DFT results

According to r2SCAN meta-GGA, antiperovskite Sc3TlC has a Fermi-level DOS projected onto Sc 3d orbitals (per eV per Sc atom) of 0.088, a Fermi-level DOS projected onto Tl 6s orbitals (per eV per Tl atom) of 0.00, a Fermi-level DOS projected onto Tl 6p orbitals (per eV per Tl atom) of 0.008 and a Fermi-level DOS projected onto C 2p orbitals (per eV per C atom) of 0.002.

At the r2SCAN meta-GGA level, LaCuSiN [P4/nmm, #129] shows a Fermi-level DOS projected onto La 5d orbitals (per eV per La atom) of 0.27, a Fermi-level DOS projected onto La 4f orbitals (per eV per La atom) of 0.072, a Fermi-level DOS projected onto Cu 3d orbitals (per eV per Cu atom) of 0.098, a Fermi-level DOS projected onto Si 3p orbitals (per eV per Si atom) of 0.25 and a Fermi-level DOS projected onto N 2p orbitals (per eV per N atom) of 0.091.

At the r2SCAN meta-GGA level, Cu2InSe2S [Cc, #9] shows a Fermi-level DOS projected onto Cu 3d orbitals (per eV per Cu atom) of 0.60, a Fermi-level DOS projected onto In 5s orbitals (per eV per In atom) of 0.012, a Fermi-level DOS projected onto In 5p orbitals (per eV per In atom) of 0.045, a Fermi-level DOS projected onto Se 4p orbitals (per eV per Se atom) of 0.51 and a Fermi-level DOS projected onto S 3p orbitals (per eV per S atom) of 0.52.

According to r2SCAN meta-GGA, Y2Mo4Ga3C3 [C2/c, #15] has a Fermi-level DOS projected onto Y 4d orbitals (per eV per Y atom) of 0.37, a Fermi-level DOS projected onto Mo 4d orbitals (per eV per Mo atom) of 0.80, a Fermi-level DOS projected onto Ga 4s orbitals (per eV per Ga atom) of 0.020, a Fermi-level DOS projected onto Ga 4p orbitals (per eV per Ga atom) of 0.18 and a Fermi-level DOS projected onto C 2p orbitals (per eV per C atom) of 0.078.

According to r2SCAN meta-GGA, Sr2Pd4Ga3Ge [P-4m2] has a Fermi-level DOS projected onto Sr 4d orbitals (per eV per Sr atom) of 0.41, a Fermi-level DOS projected onto Pd 4d orbitals (per eV per Pd atom) of 0.25, a Fermi-level DOS projected onto Ga 4s orbitals (per eV per Ga atom) of 0.079, a Fermi-level DOS projected onto Ga 4p orbitals (per eV per Ga atom) of 0.50, a Fermi-level DOS projected onto Ge 4s orbitals (per eV per Ge atom) of 0.039 and a Fermi-level DOS projected onto Ge 4p orbitals (per eV per Ge atom) of 0.60.

According to r2SCAN meta-GGA, LaRhZn3 [P21/m] has a Fermi-level DOS projected onto La 5d orbitals (per eV per La atom) of 0.74, a Fermi-level DOS projected onto La 4f orbitals (per eV per La atom) of 0.096, a Fermi-level DOS projected onto Rh 4d orbitals (per eV per Rh atom) of 0.43 and a Fermi-level DOS projected onto Zn 3d orbitals (per eV per Zn atom) of 0.008.

According to r²SCAN+rVV10, SrBi2As2 [R-3m, #166] has a Fermi-level DOS projected onto Sr 4d orbitals (per eV per Sr atom) of 0.11, a Fermi-level DOS projected onto Bi 6s orbitals (per eV per Bi atom) of 0.023, a Fermi-level DOS projected onto Bi 6p orbitals (per eV per Bi atom) of 0.34, a Fermi-level DOS projected onto As 4s orbitals (per eV per As atom) of 0.049 and a Fermi-level DOS projected onto As 4p orbitals (per eV per As atom) of 0.24.

According to r2SCAN meta-GGA, SrPdCu2Ga4 [R-3m, #166] has a Fermi-level DOS projected onto Sr 4d orbitals (per eV per Sr atom) of 0.36, a Fermi-level DOS projected onto Pd 4d orbitals (per eV per Pd atom) of 0.24, a Fermi-level DOS projected onto Cu 3d orbitals (per eV per Cu atom) of 0.096, a Fermi-level DOS projected onto Ga 4s orbitals (per eV per Ga atom) of 0.044 and a Fermi-level DOS projected onto Ga 4p orbitals (per eV per Ga atom) of 0.35.

At the r2SCAN meta-GGA level, Sc4Au2O [I4/mmm] shows a Fermi-level DOS projected onto Sc 3d orbitals (per eV per Sc atom) of 1.31, a Fermi-level DOS projected onto Au 5d orbitals (per eV per Au atom) of 0.079 and a Fermi-level DOS projected onto O 2p orbitals (per eV per O atom) of 0.024.

At the r2SCAN meta-GGA level, Au5As3 [Amm2] shows a Fermi-level DOS projected onto Au 5d orbitals (per eV per Au atom) of 0.10, a Fermi-level DOS projected onto As 4s orbitals (per eV per As atom) of 0.031 and a Fermi-level DOS projected onto As 4p orbitals (per eV per As atom) of 0.33.

According to r2SCAN meta-GGA, Sr6PdAg2 [P21/c] has a Fermi-level DOS projected onto Sr 4d orbitals (per eV per Sr atom) of 0.63, a Fermi-level DOS projected onto Pd 4d orbitals (per eV per Pd atom) of 0.045 and a Fermi-level DOS projected onto Ag 4d orbitals (per eV per Ag atom) of 0.019.

At the r2SCAN meta-GGA level, ScPt6Al [P4/mmm, #123] shows a Fermi-level DOS projected onto Sc 3d orbitals (per eV per Sc atom) of 0.12, a Fermi-level DOS projected onto Pt 5d orbitals (per eV per Pt atom) of 0.76 and a Fermi-level DOS projected onto Al 3p orbitals (per eV per Al atom) of 0.086.